Calculations on a surface Si atom (bonded to Cl and 3 Si; 2.1 Å below the surface's top heavy atom; one of 9 alike) of Si(111), with one Cl on each top Si atom with HSE06 ΔSCF on r2SCAN+rVV10 geometries yield an EB(Si 2p3/2) (E_vac = 0, calibrated to one experimental line) of 106.00 eV and a XPS chemical shift of Si 2p3/2 from the substrate component of 0.78 eV.